## Na<sub>2</sub>HgThS<sub>4</sub> (space group P2/m)
r2SCAN meta-GGA results
mean electron effective mass: 0.35 electron masses

## K<sub>2</sub>SiTe<sub>3</sub>O<sub>12</sub> (space group R-3m)
r2SCAN meta-GGA results
mean electron effective mass: 0.35 electron masses

## La(OH)Br2 (space group P21/m)
r2SCAN+rVV10 results
mean electron effective mass: 1.50 electron masses

## Sc<sub>11</sub>Sb<sub>3</sub>O<sub>24</sub> (space group P1)
r2SCAN meta-GGA results
mean electron effective mass: 1.30 electron masses

## Sr<sub>2</sub>B<sub>2</sub>O<sub>5</sub> (strontium pyroborate) (space group P2<sub>1</sub>/c)
r2SCAN meta-GGA results
mean electron effective mass: 0.51 electron masses

## BaAlH<sub>4</sub>I (space group C2/m)
r2SCAN meta-GGA results
mean electron effective mass: 0.66 electron masses

## Rb<sub>2</sub>Co<sub>3</sub>S<sub>4</sub> (space group Ibam)
r2SCAN meta-GGA results
mean electron effective mass: 3.20 electron masses

## Cs3K3HgCl8 (space group R-3m)
r2SCAN+rVV10 results
mean electron effective mass: 0.87 electron masses